formula & system & functional & remark & reaction energy ΔE$_{r}$ per molecule inserted into the monolayer (from 2.29 to 4.58 molecules/nm², negative if downhill) [eV] \\
\hline
bare (-111)-oriented monoclinic HfO$_{2}$ surface & ordered monolayer of the alcohol C8H18O (R-OH → RO* + H*, R = octyl, H* on a surface anion) & BEEF-vdW on rev-vdW-DF2 geometries & not checked against measurements; a small difference, which magnifies errors; at one density or more, protons moved, so the layer isn't quite the equation's product & -1.0 \\